Computed values

[r2SCAN] In-Ga-O in the amorphous phase (In:Ga at. ratio 1:5), O atom (bonded to 1 In and 2 Ga; 2.99 Å from the defect) at interstitial H (charge -1; as H on metal; nearest metals Ga at 1.7 Å, In at 1.8 Å, Ga at 2.3 Å, In at 2.8 Å and Ga at 3.6 Å) (remark: not checked against measurements; a learned potential made the glass; usually not the lowest form at this charge; without the cell's charged background, about 0.2 eV higher per unit of positive charge; with the core hole its sign may differ): initial-state O 1s binding-energy shift (relative to its element's mean in the defect-free film) = 0.43 eV, initial-state O 1s binding-energy shift (relative to the same atom without the defect) = 0.23 eV